- Hf2Zr8CuAu intermetallic (space group I4/mmm, no. 139): r2SCAN meta-GGA atomic volume 21.7 Å³/atom